First-principles data

| Crystal | Case | Theory | Remark | Result |
|---|---|---|---|---|
| Ga₂O₃ in the amorphous phase | Ga atom (with a share of the trapped electrons; neighbours O at 1.89, 1.90 and 1.90 Å; nearest metal Ga at 2.44 Å; 3.6 Å from the defect) at interstitial H (charge -1; as a hydroxyl; nearest metals Ga at 2.4 Å, Ga at 2.5 Å, Ga at 2.6 Å, Ga at 2.6 Å and Ga at 2.9 Å) | r2SCAN meta-GGA | such values missed their lab check; a learned potential made the glass; metals trap two of the electrons; includes a lasting rearrangement of the glass | ⁷¹Ga quadrupole coupling constant (C_Q) -27.6 MHz; quadrupolar asymmetry 0.38 |
| amorphous Ga-Zn oxide (Ga:Zn = 5:1) | Ga atom (bonded to 4 O; 3.55 Å from the defect) at an O vacancy holding one H (charge -1; as H on metal; the missing O was bonded to 3 Ga; nearest metals Ga at 1.6 Å, Ga at 1.7 Å, Ga at 2.1 Å, Ga at 3.2 Å and Ga at 3.6 Å) | HSE06 on r²SCAN geometries | such values missed their lab check; a learned potential made the glass; metals trap two of the electrons | ⁷¹Ga quadrupole coupling constant (C_Q) 17.8 MHz |